1. Li2ZnHfS4 (P-42m): r2SCAN stiffness matrix element C44 20.02 GPa, highest Γ-point phonon frequency of the simulation cell 378.1 cm-1, isotropic Poisson ratio (VRH) 0.332, polycrystalline longitudinal sound velocity 4.232 km s⁻¹, polycrystalline shear wave velocity 2.125 km s⁻¹, Debye characteristic temperature from elastic data 255.2 K